formula; space group; theory; result
BaBiAsO₆; P312; r2SCAN meta-GGA; formation energy -1.68 eV atom⁻¹
Gd₂Mo₂C₃; C2/m; r2SCAN meta-GGA; "C44 95.8 GPa; C55 105 GPa; C66 106 GPa; C15 19.2 GPa; C25 3.5 GPa; C35 48.1 GPa"
Na₂Ba₃Pd; Cmmm; r2SCAN meta-GGA; maximum ρλ over the transport axes 46.2 ×10⁻¹⁶ Ω m²
Mg₃ZnO₄; Pm3̄m; r2SCAN meta-GGA; "Bader volume averaged over Mg sites 4.5 Å3; Bader volume averaged over Zn sites 8.4 Å3; Bader volume averaged over O sites 13.4 Å3"
Mg₅Cu₆Zn; Immm; r2SCAN meta-GGA; "Bader partial charge averaged over Mg sites 1.55 e; Bader partial charge averaged over Cu sites -1.29 e; Bader partial charge averaged over Zn sites -0.03 e"
Sr₄Pt₂Bi₅; P2/m; r²SCAN+rVV10; "plasma frequency 3.03 eV; Fermi-surface rms average of v_F 5.31 ×10⁵ m/s; ρλ 30.9 ×10⁻¹⁶ Ω m²; lowest free-carrier plasma energy 2.52 eV; highest plasma frequency ω_p in any direction 3.79 eV; ρ × λ (best axis) 21.4 ×10⁻¹⁶ Ω m²"
NbMoPd₄; Pmmm; r2SCAN meta-GGA; "C44 133 GPa; C55 57.0 GPa; C66 126 GPa"
EuZnOSe; P63mc; r2SCAN meta-GGA; computed electronic band gap 0.00 eV
Sc₆C₂AsS₃; C2/m; r2SCAN meta-GGA; "scandium 3d occupation number per atom 1.8; carbon 2p occupation number per atom 3.5; barycentre of the filled part of the C 2p band referenced to the Fermi energy -2.30 eV; arsenic 4s occupation number per atom 1.5; barycentre of the filled part of the As 4s band referenced to the Fermi energy -11.45 eV; arsenic 4p occupation number per atom 4.0"
ScRuPdGa; F4̄3m; r2SCAN meta-GGA; "scandium 3d occupation number per atom 1.8; barycentre of the filled part of the Sc 3d band referenced to the Fermi energy -2.80 eV; ruthenium 4d occupation number per atom 7.6; barycentre of the filled part of the Ru 4d band referenced to the Fermi energy -2.15 eV; palladium 4d occupation number per atom 9.2; barycentre of the filled part of the Pd 4d band referenced to the Fermi energy -4.18 eV"
InPaV₂O₈; I4̄; r2SCAN meta-GGA; "Bader volume averaged over In sites 11.2 Å3; Bader volume averaged over Pa sites 14.6 Å3; Bader volume averaged over V sites 7.7 Å3; Bader volume averaged over O sites 12.1 Å3"
Hf3TiN; C2/m; r2SCAN meta-GGA; "modulus of the nitrogen nuclear quadrupole coupling e²Qq/h 0.224 MHz; maximum nitrogen nuclear quadrupole resonance (NQR) frequency 0.189 MHz"